Within DFT-PBEsol, Pb2TeCl2 in P-3m1 is found to have a static dielectric constant κ of 50.2.

Within DFT-PBEsol, BeSe3Zn2 in Imm2, no. 44 is found to have a static dielectric constant κ of 9.5.

Within DFT-PBEsol, PbSnTe4Zn2 in I-4, no. 82 (remark: doubtful) is found to have a static dielectric constant κ of 17.2.

Within r2SCAN+D3(BJ)-ATM, Ca3O4Sr in Pm-3m, no. 221 is found to have a static dielectric constant κ of 17.6.

Br2Fr2IK in C2/m, no. 12 was studied in DFT-r2SCAN, where its static dielectric constant κ equals 5.6.

Within SG4, rhombohedral AlLaO3 ((0001) in-plane biaxial strain of -4.5%) is found to have a static dielectric constant κ of 25.5. Measurements on unstrained AlLaO3 (R-3c) find a static permittivity of 24 (single crystal, 300 K, at 10 GHz).

Within DFT-PBEsol, BBr2KMgO3Zn in R3, no. 146 is found to have a static dielectric constant κ of 4.8.

Within DFT-PBEsol, BeZn3SeTe3 in Cm (remark: doubtful) is found to have a static dielectric constant κ of 10.5.